Computed values

hexagonal Pt-Sn compound Pt₂Sn (P6₃/mmc) by hybrid DFT (HSE06) => average volume per atom 16.9 Å³ per atom
tetragonal SrSnO₃, at a pressure of 3 GPa by hybrid DFT (HSE06) => calculated electronic band gap 3.72 eV; vs experimental value: SrSnO3 (perovskite, Pnma) at ambient pressure: optical gap = 4.06 eV